DFT results

formula; case; method; remark; total energy referenced to the bulk P42/mnm rutile phase and isolated HCl molecules (T = 0 K) [meV per cation]
a free-standing (100) film of 6 cation layers cut from rutile (P42/mnm) TiO2; 2×2 cell, with 3 HCl taken up on each face per 54 Å² cell; PBEsol on r2SCAN+rVV10 geometries; "not checked against measurements; these methods wrongly put other TiO2 phases below rutile"; 25.0